Formula & Space group & Case & Functional & Remark & Result & experiment \\
\hline
strontium pyroantimonate weberite & - & under biaxial strain of -2.4% in the (001) plane & GGA-PBEsol & - & computed band-gap energy 1.84 eV & unstrained Sr2Sb2O7 (Imma): band gap 3.86 eV \\
Al₂InP₃ & I-4m2 & under an applied pressure of 2 GPa & r²SCAN & - & wavenumber of the lowest-lying optical phonon at the Brillouin zone centre (negative if imaginary) 89.42 1/cm; average κL at 300 K 36.00 W m⁻¹ K⁻¹; basal-plane (⊥ c) lattice thermal conductivity at T = 300 K 42.31 W m⁻¹ K⁻¹; lattice thermal conductivity (κxx + κyy + κzz)/3 at 300 K with one isotope per element 36.09 W m⁻¹ K⁻¹ & - \\
V4TiC4 & I4/m & - & GFN1-xTB (tight binding) & without LO-TO splitting & highest Γ-point phonon frequency 542 1/cm & - \\
HgMg₆O₇ & I4/mmm & - & HSE & - & computed band-gap energy 0.00 eV & - \\
ditantalum silicide (Ta₂Si) & P-3m1 & - & HSE & without LO-TO splitting & highest Γ-point phonon frequency 437 1/cm & - \\
Hf2SnN & R-3m & - & HSE & without LO-TO splitting & highest Γ-point phonon frequency 546 1/cm & - \\
CdMgSe₅Zn₃ & R3m & - & GGA-PBEsol & - & bulk modulus 57 GPa & - \\
AsSb₃Se₃Te₃ & Pm & - & BEEF-vdW & - & hole effective mass (harmonic mean over directions) 0.365 m_0 & - \\
Fe3Al & Fm-3m & +2% biaxial strain in the (001) plane, other dimensions held & MEAM (force field) & without LO-TO splitting & highest Γ-point phonon frequency 328 1/cm & - \\
AlPtY & P-62m & - & HSE & - & isotropic shear modulus μ (Hill approximation) 40.03 GPa; VRH Young's modulus 107.7 GPa; elastic tensor component C11 152.7 GPa; elastic tensor component C12 89.90 GPa; elastic tensor component C13 96.27 GPa; elastic tensor component C33 177.9 GPa & - \\
O₆Sc₂SnZn & R3 & - & MACE-MPA-0 (machine-learned potential) & without LO-TO splitting & highest Γ-point phonon frequency 613 1/cm & - \\
Co4SiGe & P4/mmm & - & LDA & doubtful: it includes the strain energy of another functional's geometry & ΔE_mix vs. Fm-3m Co₂Si and Fm-3m Co₂Ge -1.390 meV/atom & - \\